DFT results

formula, space group, system, method, remark, result
fluorite-type AuIn2, -, "Ir_{In} center, 1 of 16 replaced", LDA, doubtful, mean density of states in a window of roughly ±0.4 eV centred on E_F 0.407 states/eV per atom
InPd2, "Pnma, no. 62", -, PBEsol, -, V/N 16.2 Å³/atom
Hf2TiMoN2, Amm2, "S substituting for N (next to 4 Hf, 1 Mo and 1 Ti), 1 in 8", r²SCAN+SOC, doubtful: it includes the strain energy of another functional's geometry, substitution energy E_sub 2.40 eV
Al4As4CdSe, "Cm, no. 8", -, PBEsol+D3, -, strong-absorption edge at α = 10 × 10⁴ cm⁻¹ 2.492 eV; reflectance (589 nm) 33.86 %; n(589 nm) 3.768; extinction coefficient k at 589 nm 0.234; n(193 nm) 1.282; extinction coefficient k at 193 nm 2.442